DFT results

rev-vdW-DF2 run on hydroxylated α-cristobalite SiO2(101) (single silanols, 4.9 OH/nm²), band of the Ge-O stretch of OH bonded to Ge (mixed with the torsion of OH bonded to Ge; one mode per cell) at the reacting site after the step Ge-O-H* + HfCl4 → Ge-O-HfCl3* + HCl (earlier: GeCl4 binds at O-H and loses Cl as HCl, then H2O replaces the grafted group's Cl with OH, releasing HCl (three times)), A_cell = 1.6 nm² (remark: not checked against measurements; the product may have lower forms; less sure, as it couples to atoms that were held) finished: infrared intensity (per cell, field normal to the surface) = 0.5 km/mol
r²SCAN molecular dynamics run on hydroxylated monoclinic HfO2(001), with 7.6 bridging OH per nm², then modified (OH replaced by Br: 0.9 per nm²), recoil ejection of Br from the surface, bromine at the very top of the slab, attached through 1 Br–Hf bond, recoiling perpendicularly outward, 0 K, 1.06 nm² cell (remark: not checked against measurements) finished: outward kinetic energy left to the Br once it has escaped (estimated after a recoil of 6.083 eV) = 0.41 eV, outward kinetic energy left to the Br once it has escaped (estimated after a recoil of 7.584 eV) = 1.90 eV